{"compound": "YMg4Ag2", "space_group": "Cmmm", "method": "r2SCAN", "ρλ product along the least favorable axis [×10⁻¹⁶ Ω m²]": 13.5}